DFT results

Yb on Si (111) | r2SCAN with HSE06 band edges | n-type barrier height: 0.33 eV | p-type barrier height: 0.79 eV; vs experiment: Yb on Si: Schottky barrier for holes = 0.64 eV ((100) face, p-type, polycrystalline contact, I-V)
SrHg (110) [Pm-3m]/Ca3VN3 (001) [Cmcm] | r2SCAN+rVV10 with HSE06 band edges (remark: this method failed a lab check: a barrier's change between two metals on one substrate) | n-type barrier height: 0.65 eV | p-type barrier height: 1.26 eV
P63/mmc Ta2GaC(0001) on Fm-3m MgS(100) | r2SCAN+rVV10 with HSE06 band edges (remark: this method failed a lab check: a barrier's change between two metals on one substrate) | n-type barrier height: 0.59 eV | p-type barrier height: 3.24 eV
Ni3P (110) [I-4]/Ca4As2O (001) [I4/mmm] | r2SCAN+rVV10 with HSE06 band edges (remark: this method failed a lab check: a barrier's change between two metals on one substrate) | n-type barrier height: 0.80 eV | p-type barrier height: 1.06 eV
CuPd (110) coating on YF3 (001) | r2SCAN+rVV10 with HSE06 band edges | n-type barrier height: 4.75 eV
substitutional Sn on the Si site at the WSi2(110)/Si(111) interface, 1.95×10¹⁴ cm⁻² | r2SCAN meta-GGA (remark: an idealized interface; this method failed its lab check) | electron injection barrier at the contact: 0.16 eV | p-type SBH: 0.62 eV
GaAs with an a-Ga2O3 overlayer | r2SCAN with hybrid band edges (remark: a learned potential made the glass; this method failed its lab check) | conduction band offset (CBO, the insulator relative to the semiconductor): 0.021 eV | valence band offset (VBO, barrier for holes): 3.433 eV; vs experiment: the interface of GaAs with Ga2O3: conduction band offset = 0.8 eV (Ga2O3's edge is the higher, film, oxide grown by MBE, internal photoemission), valence band offset = 2.6 eV (GaAs's edge is the higher, film, oxide grown by MBE, internal photoemission)
Ti (0001) [P63/mmc]/CuSbS2 (001) [Pnma] | r2SCAN+rVV10 with HSE06 band edges (remark: this method failed a lab check: a barrier's change between two metals on one substrate) | n-type barrier height: 0.50 eV | p-type barrier height: 1.14 eV
W5Si3 (101) [I4/mcm]/Nb2O5 (100) [C2/c] | r2SCAN+rVV10 with HSE06 band edges (remark: this method failed a lab check: a barrier's change between two metals on one substrate) | n-type barrier height: 0.42 eV | p-type barrier height: 3.69 eV
Ta(110) on ZrO2(110) (polar orthorhombic hafnia structure) | r2SCAN+rVV10 with HSE06 band edges | n-type barrier height: 1.35 eV
Ti2Se (010) [Pnnm]/Ag2SiS3 (10-1) [P21/c] | r2SCAN+rVV10 with HSE06 band edges (remark: this method failed a lab check: a barrier's change between two metals on one substrate) | n-type barrier height: 0.70 eV | p-type barrier height: 1.81 eV
LaZn (110) [Pm-3m]/Si (110) [Fd-3m] | r2SCAN+rVV10 with HSE06 band edges (remark: this method failed a lab check: a barrier's change between two metals on one substrate) | n-type barrier height: 0.44 eV | p-type barrier height: 0.67 eV
Sn (100) coating on KBr (001) | r2SCAN+rVV10 with HSE06 band edges | n-type barrier height: 2.81 eV
V3Pt on c-BN(110) | r2SCAN with HSE06 band edges (remark: this method failed its lab check) | n-type barrier height: 2.93 eV | p-type barrier height: 2.85 eV
Li on InAlP2 (110) | r2SCAN with HSE06 band edges (remark: this method failed a lab check: a barrier's change between two contacts on one III–V crystal; this method failed a lab check: a barrier's change between two nitrides or other such compounds on Si or Ge) | n-type barrier height: 0.10 eV | p-type barrier height: 2.13 eV
TiAl3 (001) [I4/mmm]/K2Se3 (010) [Cmc21] | r2SCAN+rVV10 with HSE06 band edges (remark: this method failed a lab check: a barrier's change between two metals on one substrate) | n-type barrier height: 0.18 eV | p-type barrier height: 1.30 eV
TiN(001) on ThO2(110) (fluorite structure) | r2SCAN+rVV10 with HSE06 band edges | n-type barrier height: 2.13 eV
TiGa3 on O-terminated diamond (110) | r2SCAN with HSE06 band edges (remark: this method failed its lab check) | n-type barrier height: 3.17 eV | p-type barrier height: 2.13 eV
YGa on AlGaAs2(001) | r2SCAN with HSE06 band edges (remark: this method failed its lab check) | n-type barrier height: 0.49 eV | p-type barrier height: 1.25 eV
LuSi on Si (100), with P segregation | r2SCAN with HSE06 band edges (remark: this method failed its lab check) | n-type barrier height: 0.23 eV | p-type barrier height: 0.89 eV
LaSi on Si (110), with Zn segregation | r2SCAN with HSE06 band edges (remark: this method failed its lab check) | n-type barrier height: 0.43 eV | p-type barrier height: 0.69 eV
ScSi on diamond (110) | r2SCAN with HSE06 band edges (remark: this method failed its lab check) | n-type barrier height: 4.26 eV | p-type barrier height: 1.04 eV
PdSb2 on CdTe (110) | r2SCAN with HSE06 band edges (remark: this method failed its lab check) | n-type barrier height: 0.58 eV | p-type barrier height: 0.66 eV
Au3Zn on β-Ga2O3 (100) | r2SCAN with HSE06 band edges (remark: this method failed its lab check) | n-type barrier height: 0.59 eV | p-type barrier height: 3.60 eV